First-principles data

crystal	space group	case	theory	result
SrTl	-	(110) thin film, ca. 8 Å thick	DFT (PBEsol)	lattice parameter along the a axis 4.021 angstrom; unit-cell parameter b 5.687 angstrom; average distance from each atom to its closest neighbor 3.459 angstrom; out-of-plane distance between the outermost atoms 5.719 angstrom
Rh3Ni2	#139	-	r2SCAN meta-GGA	lattice parameter along the a axis 2.656 angstrom; unit cell dimension c 17.70 angstrom
ZrMo2Se4Te2	#8	-	r²SCAN+D3(BJ)	lattice parameter along the a axis 13.64 angstrom; unit-cell parameter b 3.445 angstrom; unit cell dimension c 10.50 angstrom; density ρ 6.678 g/cc; average distance from each atom to its closest neighbor 2.599 angstrom; conventional unit cell angle β 120.6 degrees
Mg3Au2Ag2	#12	-	DFT (PBEsol)	lattice parameter along the a axis 7.939 angstrom; unit-cell parameter b 4.586 angstrom; unit cell dimension c 7.184 angstrom